- Sr2Pd in No. 62: r²SCAN, from the optical spectrum Drude plasma energy ħω_p 2.18 eV
- Sr2PbSe3 in No. 164: r²SCAN+rVV10 enthalpy of formation -1.8 eV atom⁻¹
- ScPd2Be2Al in Cmmm: DFT-r2SCAN enthalpy of formation -0.6 eV atom⁻¹
- BaCoIrGe2 in No. 119: DFT-PBEsol enthalpy of formation -0.5 eV atom⁻¹
- Nb3N4 in No. 119: DFT-r2SCAN enthalpy of formation -1.1 eV atom⁻¹
- CsRa2LuS4 in No. 65: DFT-HSE06 calculated E_g (direct) 3.01 eV
- TaWSi in P-62m: DFT-r2SCAN volume 15 Å³ per atom
- Pd3PtIn4 in No. 229: DFT-r2SCAN volume 18 Å³ per atom
- Li6TiSi2O9 in No. 36: DFT-r2SCAN r2SCAN-calculated ε_inf 2.81
- LiAuS2 in No. 8: DFT-PBE net magnetic moment μ 0.0 μ_B/atom
- Os2Be in No. 139: DFT-r2SCAN crystal density 18.09 g/cc, cohesive energy E_c 6.80 eV atom⁻¹, N(E_F) 0.571 per eV per atom
- Sc3Ir3SiP2 in No. 189: DFT-PBEsol resistivity ρ at 300 K 38 μΩ·cm
- tetragonal Rb2TeI6 in P4/mnc: r²SCAN+rVV10 volume 43 Å³ per atom
- KAsH2 in P21/m: DD-r²SCANH with spin-orbit coupling E_g^dir − E_g (DD-r2SCANH) 0.00 eV
- LiMgPdAl in No. 216: DFT-r2SCAN crystal density 4.49 g/cc, ΔE vs. competing phases -9 meV/atom, N(E_F) 0.31 per eV per atom
- NeHg2SbF6 in No. 10: r²SCAN+rVV10 transparency bandwidth above the lowest plasmon energy 1.67 eV, spectral bandwidth of optical hyperbolicity 2.83 eV, C*_ab 5, lightness index L* 65, redness (a*) 0.00, b* 5